{"compound": "L10 PtPd", "method": "EAM (force field)", "remark": "without LO-TO splitting", "highest-frequency Γ mode without LO–TO splitting [cm⁻¹]": 194}
{"compound": "β-lithium aluminide", "space_group": "No. 227", "system": "+1.5% biaxial (001) strain at constant perpendicular cell length", "method": "DFT (PBEsol)", "remark": "without LO-TO splitting", "highest-frequency Γ mode without LO–TO splitting [cm⁻¹]": 356}